DFT results

crystal  space group  system  functional  remark  ΔM$_{tot}$ per vacancy [μ_B]
beta-AgGaO$_2$  -  $\mathrm{Va_{O}}^{0}$ defect  DFT-HSE06  -  0.00
NiO  Fm$\bar{3}$m, no. 225  $\mathrm{Va_{O}}^{0}$ defect  DFT-r2SCAN  -  0.00
Hf$_2$Rh$_3$In$_2$  R$\bar{3}$m, no. 166  $\mathrm{Va_{Hf}}^{0}$ defect  DFT-r2SCAN  -  0.00
AgCuHgGeS$_4$  I$\bar{4}$, no. 82  $\mathrm{Va_{S}}^{0}$ defect  DFT-r2SCAN  -  0.00
Mg$_3$NiO$_4$  Pm$\bar{3}$m, no. 221  $\mathrm{Va_{O}}^{0}$ defect  r2SCANh  -  0.00
HfMoO4  C2/m  neutral Mo vacancy  r2SCAN+U  -  6
Cd$_3$(BO$_3$)$_2$  P$\bar{1}$, no. 2  $\mathrm{Va_{O}}^{0}$ defect  DFT-r2SCAN  -  0.00
PbSnTe$_2$  P4/mmm, no. 123  $\mathrm{Va_{Te}}^{0}$ defect  r2SCAN+rVV10  -  0.00
MgZr$_2$N  R$\bar{3}$m, no. 166  $\mathrm{Va_{N}}^{0}$ defect  DFT-r2SCAN  -  0.00
Bi3SbTe6  R3m  neutral Bi vacancy  r2SCAN+rVV10  unsure  0.00
Ni$_5$ZrO$_4$(BO$_3$)$_2$  Pnma, no. 62  $\mathrm{Va_{Ni}}^{0}$ defect  r2SCAN+U  -  4
ThZrC2  R-3m  neutral C vacancy  DFT-r2SCAN  -  0.86
ordered CdTe$_{0.25}$Se$_{0.75}$  Pmm2, no. 25  $\mathrm{Va_{Cd}}^{0}$ defect  r2SCAN+rVV10  -  0.00
Sc$_3$MgPt$_2$  Pmc2$_1$, no. 26  $\mathrm{Va_{Pt}}^{0}$ defect  DFT-r2SCAN  -  0.00
CaZrV$_2$O$_8$  I$\bar{4}$m2, no. 119  $\mathrm{Va_{O}}^{0}$ defect  DFT-r2SCAN  -  0.25
Ca3Pt2Bi3  Cmcm  neutral Ca vacancy  DFT-r2SCAN  -  0.00
ordered CuGaTe$_{1.5}$S$_{0.5}$  C2, no. 5  $\mathrm{Va_{Cu}}^{0}$ defect  DFT-r2SCAN  -  0.00
Pt$_3$Cu$_7$  C2/m, no. 12  $\mathrm{Va_{Pt}}^{0}$ defect  DFT-r2SCAN  -  0.00
AgZn$_2$InTe$_4$  I$\bar{4}$2m, no. 121  $\mathrm{Va_{Ag}}^{0}$ defect  r2SCAN+rVV10  -  0.00
Li2CaGd3Ru2O12  P1  neutral O vacancy  DFT-r2SCAN  -  0.79
La$_2$ZrSe$_5$  Pnma, no. 62  $\mathrm{Va_{La}}^{0}$ defect  DFT-r2SCAN  -  0.00
Sr2PtZn3  Fmmm  neutral Zn vacancy  DFT-r2SCAN  -  0.00
ordered Mg$_{0.8}$Zn$_{0.2}$Se  P2$_1$, no. 4  $\mathrm{Va_{Se}}^{0}$ defect  DFT-HSE06  -  0.00
Nd$_8$P$_4$S$_3$  C2/m, no. 12  $\mathrm{Va_{S}}^{0}$ defect  r2SCAN+rVV10  4f moments left out  0.00
LaSb$_3$Se$_6$  P2$_1$/m, no. 11  $\mathrm{Va_{Sb}}^{0}$ defect  r2SCAN+rVV10  -  0.00
ThHf$_2$N$_4$  Pnma, no. 62  $\mathrm{Va_{N}}^{0}$ defect  DFT-r2SCAN  -  0.00
Y3InO6  R-3  neutral O vacancy  DFT-r2SCAN  -  0.00
Zr$_3$Ge  P4$_2$/n, no. 86  $\mathrm{Va_{Zr}}^{0}$ defect  DFT-r2SCAN  -  0.20
ordered In$_{0.2}$Al$_{0.8}$Sb  Imm2, no. 44  $\mathrm{Va_{Al}}^{0}$ defect  r2SCAN+rVV10  -  0.79
Mg3TeO6  R-3  neutral O vacancy  DFT-r2SCAN  -  0.00
CuGaTeSe  I2$_1$2$_1$2$_1$, no. 24  $\mathrm{Va_{Cu}}^{0}$ defect  r2SCAN+rVV10  -  0.00
La$_6$Ge$_3$N$_2$  I4/mmm, no. 139  $\mathrm{Va_{N}}^{0}$ defect  DFT-r2SCAN  -  0.00